DFT results

[r2SCAN] RuSi in Pm-3m, under a constant hydrostatic tension of 2 GPa, in tension along [111], other stresses relaxed, stress and strain counted from the hydrostatic state: strain enthalpy (at 1% tensile strain) = 0.7 meV/atom, strain enthalpy (at 2.5% tensile strain) = 4.7 meV/atom, strain enthalpy (at 5% tensile strain) = 18.6 meV/atom